Computed values

We ran r2SCAN on TiTa2NbN4 (I-4m2) (on the lattice of TiTa2NbC4) and found that its mean distance to the nearest neighbour is 2.202 Å and its mean distance from the N site to its 6 nearest neighbours is 2.219 Å.

When LiOsO3 (R3c) (on the lattice of LiNbO3) is calculated with PBEsol, the mean distance to the nearest neighbour is 1.976 Å and the mean distance from the Os site to its 6 nearest neighbours is 1.973 Å.

When ordered Ge<sub>0.5</sub>Si<sub>0.5</sub>C (P-6m2, #187) (uniaxially strained by -3% along [1-100], zero transverse strain) is calculated with PBE+D3(BJ), the mean distance to the nearest neighbour is 1.791 Å, the shortest distance from Ge to its first shell of neighbours is 1.792 Å and the longest distance from Ge to its first shell of neighbours is 1.801 Å.

When barium fluoride (Fm-3m, #225) (keeping the PbF<sub>2</sub> lattice) is calculated with PBEsol, the mean distance to the nearest neighbour is 2.552 Å and the mean distance from the Ba site to its 8 nearest neighbours is 2.552 Å.

We ran PBEsol on hexagonal tungsten carbide (P-6m2, #187) (uniaxially strained by +2.4% along [0001], zero transverse strain) and found that its mean distance to the nearest neighbour is 2.213 Å, its shortest distance from C to its first shell of neighbours is 2.213 Å and its longest distance from C to its first shell of neighbours is 2.213 Å.

When molybdenum (Im-3m, #229) (shear strain of +0.75% between the [110] and [001] directions) is calculated with PBEsol, the mean distance to the nearest neighbour is 2.701 Å, the shortest distance from Mo to its first shell of neighbours is 2.701 Å and the longest distance from Mo to its first shell of neighbours is 2.720 Å.

We ran PBEsol on 2H-aluminum nitride (+2% (0001) biaxial strain, out-of-plane dimension fixed) and found that its mean distance to the nearest neighbour is 1.924 Å, its shortest distance from N to its first shell of neighbours is 1.924 Å and its longest distance from N to its first shell of neighbours is 1.925 Å.

We ran PBEsol on B19 PtTi (Pmma, #51) (keeping the MoPt lattice) and found that its mean distance to the nearest neighbour is 2.677 Å and its mean distance from the Ti site to its 12 nearest neighbours is 2.770 Å.

We ran PBEsol on WMoAgAl$_5$ (P4/mmm, tetragonal) (using the WMoCuAl$_5$ cell parameters) and found that its mean distance to the nearest neighbour is 2.654 Å and its mean distance from the Ag site to its 12 nearest neighbours is 2.711 Å.

We ran r2SCAN on WRb<sub>2</sub>Cl<sub>6</sub> (Fm-3m, #225) (keeping the Cs<sub>2</sub>WCl<sub>6</sub> lattice) and found that its mean distance to the nearest neighbour is 2.661 Å and its mean distance from the Rb site to its 12 nearest neighbours is 3.641 Å.

We ran PBEsol on TiNb<sub>2</sub>C<sub>3</sub> (P-3m1, #164) (keeping the Hf<sub>2</sub>TiC<sub>3</sub> lattice) and found that its mean distance to the nearest neighbour is 2.250 Å and its mean distance from the Nb site to its 6 nearest neighbours is 2.263 Å.

When Ru3Mo (P4/mmm) (on the lattice of W3Mo) is calculated with PBEsol, the mean distance to the nearest neighbour is 2.726 Å and the mean distance from the Ru site to its 8 nearest neighbours is 2.726 Å.